crystal  system  theory  remark  energy of the transition state relative to the neutral passivated site alone and a hole at the valence edge of Si [eV]  energy of the final state relative to the neutral passivated site alone and a hole at the valence edge of Si [eV]
Si dangling bond back-bonded to two Si and one O near the HfO$_2$/Si(001) interface  0.6 Å into the Si from interface 2, the lower (001) face of Si against HfO2, total charge +1, reaction: Si-H → bare Si + H in a nearby bond  hybrid DFT (HSE06)  one path at one site in one model; this method missed its lab check  2.25  1.67
Si$_2$N$_2$O/Si(001)  Si dangling bond (backed by three Si, a centre of the Pb family) near the interface, 0.8 Å into the Si from interface 1, total charge +1, reaction: Si-H → bare Si + H in a nearby bond  DFT (r2SCAN)  one path at one site in one model; the same calculation in HSE06 missed its lab check  2.33  1.46